* amorphous InGaZnO4 (cooled at 270 K/ps), O atom (bonded to 1 Ga and 3 Zn; 2.65 Å from the defect) at an O vacancy (charge +2; the missing O was bonded to 1 In, 1 Ga and 2 Zn; nearest metals In at 2.4 Å, Zn at 2.4 Å, Ga at 2.6 Å, Zn at 3.0 Å and Zn at 3.2 Å): r2SCAN meta-GGA (remark: not checked against measurements; a learned potential made the glass; without the cell's charged background, about 0.2 eV higher per unit of positive charge; with the core hole its sign may differ) initial-state contribution to the O 1s binding energy shift from the average over O atoms in the defect-free film 0.36 eV, initial-state oxygen 1s core-electron binding energy minus that of the same atom without the defect 0.26 eV